Calculated properties

crystal, case, method, remark, result
pristine (100) surface of TiN, "reaction RuCpEt(CO)2 → Ru(C5H5)Et(CO)* + CO* (RuCpEt(CO)2 = dicarbonyl(cyclopentadienyl)(ethyl)ruthenium) at a full inhibitor layer of butanethiol (bound by BuSH → C4H9S* + ½ H2; 5.6 per nm²), A = 1.78 nm² per cell", rev-vdW-DF2//r²SCAN+rVV10, "not checked against measurements; a structure isn't fully relaxed; from a constrained structure, not a true saddle; other bonds change too; the reference layer relaxed to a lower form", "TS energy relative to separated reactants 5.39 eV; E_TS(inhibited) − E_TS(uninhibited), each at its best site 5.59 eV"
amorphous HfO₂ surface bearing 6.7 OH groups per nm², "H2O adsorbed on a full inhibitor layer of 2,2,6,6-tetramethyl-3,5-heptanedione (enol) (bound by Hthd + OH* → C11H19O2* + H2O; 1.7 per nm²), cell footprint 1.19 nm², gas pressure set to 10 Pa", transition-state theory on HSE06-D3(BJ)//r²SCAN+rVV10, r2SCAN+rVV10 missed its lab check on layers' densities and losses; one patch of a glass that a learned potential made, "log10(equilibrium coverage) of the molecularly adsorbed species at 250 °C, as a fraction of sites and with reactions neglected -3.3"
amorphous SiO₂ surface bearing 4.1 OH groups per nm², "reaction O-H* + Cu(hfac)2 → O-Cu(hfac)* + Hhfac (Cu(hfac)2 = bis(hexafluoroacetylacetonato)copper), cell footprint 2.90 nm², gas pressure set to 10 Pa", transition-state theory on ωB97M-V//r²SCAN+rVV10, r2SCAN+rVV10 missed its lab check on sticking probabilities; one patch of a glass that a learned potential made; the slab has a lower form, "log10 of the net turnover frequency in s⁻¹ at 150 °C, neglecting competing reactions 0.2; log10 of the net turnover frequency in s⁻¹ at 250 °C, neglecting competing reactions 1.1; log10 of the net turnover frequency in s⁻¹ at 350 °C, neglecting competing reactions 0.5; log10 of the net turnover frequency in s⁻¹ at 450 °C, neglecting competing reactions 0.0"
W(110) (clean surface), "reaction Hf(MeCp)2Me(OMe) → Hf(MeCp)2(OMe)* + Me* (Hf(MeCp)2Me(OMe) = methoxo(methyl)bis(methylcyclopentadienyl)hafnium) at a full inhibitor layer of aniline (bound by aniline → C6H6N* + ½ H2; 2.7 per nm²), less one molecule per cell,, cell footprint 1.48 nm², gas pressure set to 10 Pa", transition-state theory on rev-vdW-DF2//r²SCAN+rVV10, "not checked against measurements; a lower path may exist; a product has no bond to the surface, and might desorb; an unconfirmed saddle; the product can fall back, so it assumes a further step that takes 1 s; with estimated vibrations", "log10 of the net turnover frequency in s⁻¹ at 150 °C, neglecting competing reactions -9.1; log10 of the net turnover frequency in s⁻¹ at 250 °C, neglecting competing reactions -10.7; log10 of the net turnover frequency in s⁻¹ at 350 °C, neglecting competing reactions -11.7"